DFT results

1. KNbN2 (I-42d), gap: HSE06, wavelength: 248, period: 100, width: 30, height: 150: r2SCAN with the gap of HSE06, with independent particles film's refractive index n at 248 nm 1.82, film's extinction coefficient k at 248 nm 1.40
2. Bi6 O12 W1 (R-3, #148): r2SCAN density 9.19 g/cm³, energy above competing phases 13 meV/atom, cohesive energy 4.47 eV/atom
3. ZnHf2Zr3Ta2O16 (P1), (21-1) surface: r2SCAN surface energy 1.16 J/m2
4. Ga2 Mg1 Se4 (I-4, #82): r2SCAN electronic permittivity by r2SCAN 5.91
5. Ti3Cr4C7 (R-3m), (01-12) surface, no spin: PBEsol surface energy 2.74 J/m2
6. O3 Si2 (R-3c, #167), (01-15) face: r2SCAN work function 4.75 eV
7. Cl20 F1 Ge1 Nb9 O9 (Cm, #8): r2SCAN density 3.38 g/cm³, energy above competing phases 24 meV/atom, cohesive energy 4.86 eV/atom
8. TiTa3C2N2 (R-3m), spin-orbit: if heavy: Eliashberg theory (on r2SCAN's linear response, with PBEsol's spin-orbit correction) superconducting temperature by isotropic Eliashberg theory 22.3 K, superconducting temperature by anisotropic Eliashberg theory in r2SCAN, with any correction for spin-orbit coupling 22.2 K, electron-phonon coupling λ 1.64, logarithmic mean energy of the phonons that couple in r2SCAN, with any correction for spin-orbit coupling 16.2 meV, Sommerfeld coefficient γ in r2SCAN, with any correction for spin-orbit coupling 18.21 mJ/(mol K²), London penetration depth without defects in r2SCAN, with any correction for spin-orbit coupling 42 nm
9. TaIrBe2 (F-43m): HSE06 formation energy -0.42 eV/atom
10. Al1 Ga2 (P-3m1, #164): r2SCAN theoretical band gap 0.00 eV
11. Al1 In1 S3 (P61, #169): TASK theoretical band gap 3.52 eV
12. ordered SnAs1.5P0.5 (Pbam, #55): Boltzmann equation in r2SCAN+rVV10 share of the lattice thermal conductivity that is tunnelling between modes at 300 K by the Boltzmann equation in r2SCAN 0.77 %, ratio of the best direction's lattice thermal conductivity to the worst's at 300 K by the Boltzmann equation in r2SCAN 16.71, lattice thermal conductivity in its worst direction at 300 K by the Boltzmann equation in r2SCAN 1.07 W/(m K), mean width of the phonons, as a share of their frequency, at 300 K by the Boltzmann equation in r2SCAN 0.56 %, mean lattice thermal conductivity at 300 K by the Boltzmann equation in r2SCAN 7.31 W/(m K)